Computed values

orthorhombic MgCdS2(100) (Pna21, orthorhombic), 7.1 Å thick film
functional: MS-PBEl
calculated band gap: 2.91 eV

tetragonal Pt4In(100) (I4/m, tetragonal), 9.4 Å thick film
functional: HISS
calculated band gap: 0.00 eV

tetragonal GeSi2 (I41/amd, tetragonal)
functional: WC
calculated band gap: 0.38 eV

Co2AgAl (P-6m2), (11-20) surface, 4.0 Å film
functional: HISS
calculated band gap: 0.00 eV

tetragonal YRh2Zn2 (P4/mbm, tetragonal)
functional: hybrid DFT (HSE06)
calculated band gap: 0.00 eV

cubic SrMoF6(001) (Fm-3m, cubic), 13.0 Å thick film
functional: hybrid DFT (HSE06)
remark: doubtful
calculated band gap: 1.04 eV

ZrPdIn2, (001) film, approximately 10 Å thick, indexed in the unit cell of the ordered structure
functional: DFT (r2SCAN)
calculated band gap: 0.00 eV

Rb4ZnCdPbSn (Cm)
functional: hybrid DFT (HSE06)
calculated band gap: 0.59 eV

LiLaSn2 (Cmcm), (001) surface, 11.3 Å film
functional: hybrid DFT (HSE06)
calculated band gap: 0.00 eV

SrLaGa2 (P21/m), (010) surface, 6.5 Å film
functional: hybrid DFT (HSE06)
calculated band gap: 0.00 eV

rhombohedral Pd2AuSn4(0001) (R-3m, rhombohedral), 9.2 Å thick film
functional: hybrid DFT (HSE06)
calculated band gap: 0.00 eV

trigonal Ir2Co3Ag(11-20) (P3m1, trigonal), 6.6 Å thick film
functional: hybrid DFT (HSE06)
calculated band gap: 0.00 eV